{"compound": "amorphous SiO2 with 4.1 OH/nm²", "system": "band of the symmetric Si-O stretch of OH bonded to Si (one mode per cell) at the reacting site after the step O-H* + SiMe3Cl → O-SiMe3* + HCl, 1.5 nm² cell", "method": "r²SCAN+rVV10", "remark": "not checked against measurements; one small patch, and a learned potential made the glass; the product may have lower forms", "integrated IR absorption intensity per cell, polarised along the surface normal [km/mol]": 29}
{"compound": "bare Si(111)-2×2 with adatoms", "system": "band of the Si-H stretch of SiH bonded to two Cl and Si (one mode per cell) at the reacting site after the step SiH2Cl2(g) → SiHCl2* + H* (at an adatom and the nearest rest atom (bare Si and bare Si)), 1.5 nm² cell", "method": "r²SCAN+rVV10", "remark": "not checked against measurements; the product may have lower forms", "integrated IR absorption intensity per cell, polarised along the surface normal [km/mol]": 24}
{"compound": "hydroxylated hexagonal La2O3(0001), with 10.0 OH per nm²", "system": "band of the umbrella of CH3 bonded to Si (3 modes per cell) at the reacting site after the step O-H* + SiMe3(NMe2) → O-SiMe3* + HNMe2, 1.2 nm² cell", "method": "r²SCAN+rVV10", "remark": "not checked against measurements; one of several forms of this termination; the product may have lower forms", "integrated IR absorption intensity per cell, polarised along the surface normal [km/mol]": 18}
{"compound": "β-Si3N4(0001) with NH2 and NH coverages of 6.0 and 6.0 nm⁻²", "system": "band of the bend of NH bonded to two Si (2 modes per cell) at the reacting site before the step N-H* + SiHCl3 → N-SiHCl2* + HCl, 1.5 nm² cell", "method": "rev-vdW-DF2", "remark": "not checked against measurements", "integrated IR absorption intensity per cell, polarised along the surface normal [km/mol]": 18}
{"compound": "bare Ru(0001)", "system": "band of the W-F stretch of F bonded to W (one mode per cell) at the reacting site before the step WF5* → WF4* + F* (earlier: WF6 dissociates at its bond to F), 1.0 nm² cell", "method": "DFT-PBEsol", "remark": "not checked against measurements", "integrated IR absorption intensity per cell, polarised along the surface normal [km/mol]": 52}
{"compound": "pristine Cu(110) slab", "system": "band of the Mo-O stretch of O bonded to Cu and Mo (one mode per cell) at the reacting site after the step MoO2Cl2 → MoO2Cl* + Cl*, 1.1 nm² cell", "method": "DFT-PBEsol", "remark": "not checked against measurements; the product may have lower forms", "integrated IR absorption intensity per cell, polarised along the surface normal [km/mol]": 10}
{"compound": "clean a-InGaZnO4", "system": "band of the antisymmetric C-H stretch of CH3 bonded to Al (2 modes per cell) at the reacting site after the step AlMe2* → AlMe* + Me* (earlier: AlMe3 monomer dissociates at its bond to Me), 1.2 nm² cell", "method": "r²SCAN+rVV10", "remark": "not checked against measurements; one small patch, and a learned potential made the glass; the product may have lower forms", "integrated IR absorption intensity per cell, polarised along the surface normal [km/mol]": 2.9}
{"compound": "bare GaN(10-10) surface with no adsorbates", "system": "band of the antisymmetric Ga-N stretch of N bonded to three Ga and Hf (mixed with the symmetric Hf-N stretch of N bonded to three Ga and Hf; the highest in wavenumber of 3 such; one mode per cell) at the reacting site after the step HfCl4 → HfCl3* + Cl*, 1.0 nm² cell", "method": "r²SCAN+rVV10", "remark": "not checked against measurements; the product may have lower forms", "integrated IR absorption intensity per cell, polarised along the surface normal [km/mol]": 28}
{"compound": "hydroxylated (0001) surface of α-Al2O3 at a bridging OH coverage of 15.3 nm⁻²", "system": "band of the bend of OH bonded to two Al (mixed with the bend of OH bonded to two Al and Zn; the 4th highest in wavenumber of 4 such; one mode per cell) at the reacting site after the step O-SiMe3* + ZnEt2 → O-ZnEt* + SiMe3Et (earlier: SiMe3(NMe2) binds at O-H and loses NMe2 as HNMe2), 1.4 nm² cell", "method": "DFT-PBEsol", "remark": "not checked against measurements; another conformer than in r2SCAN+rVV10; the product may have lower forms; less sure, as it couples to atoms that were held; rough, from few k-points", "integrated IR absorption intensity per cell, summed over both in-plane polarisations [km/mol]": 180}
{"compound": "zincblende ZnS(110) surface with one H2S adsorbed per surface Zn atom and 1/3 of the molecules dissociated to SH + H", "system": "band of the torsion of SH bonded to Zn (mixed with the torsion of SH2 bonded to Zn; the lower in wavenumber of 2 such; one mode per cell), 1.2 nm² cell", "method": "r²SCAN+rVV10", "remark": "not checked against measurements", "integrated IR absorption intensity per cell, polarised along the surface normal [km/mol]": 0.0}
{"compound": "pristine W(110) slab", "system": "band of the Ru-C stretch of C bonded to O, Ru and two W (the lower in wavenumber of 2 such; one mode per cell) at the reacting site after the step Ru(dmbd)(CO)3 → Ru(dmbd)(CO)2* + CO* (dmbd = 2,3-dimethylbutadiene), 1.1 nm² cell", "method": "DFT-PBEsol", "remark": "not checked against measurements; the product may have lower forms", "integrated IR absorption intensity per cell, polarised along the surface normal [km/mol]": 0.7}
{"compound": "hydroxylated m-HfO2(-111) with 2.3 terminal and 2.3 bridging OH groups per nm²", "system": "band of the bend of OH bonded to Hf (one mode per cell) at the reacting site before the step O-H* + InMe3 → O-InMe2* + CH4, 1.3 nm² cell", "method": "rev-vdW-DF2", "remark": "not checked against measurements", "integrated IR absorption intensity per cell, polarised along the surface normal [km/mol]": 23}